{"compound": "N4 Nb3 Ta1", "space_group": "P-6m2, hexagonal", "system": "uniaxially strained by +1.5% along [0001]", "method": "optB86b-vdW", "energy relative to the unstrained cell [meV/atom]": 5.429, "uniaxial stress, positive in tension [GPa]": 10.61}
{"compound": "H1 Li1 O1", "space_group": "P4/nmm, tetragonal", "system": "uniaxially strained by -2.4% along [110]", "method": "PBE+D3(BJ)", "remark": "doubtful", "lattice constant c [Å]": 4.115, "expt.": "unstrained H1 Li1 O1 (red PbO type, P4/nmm): a = 3.546, c = 4.334 Å"}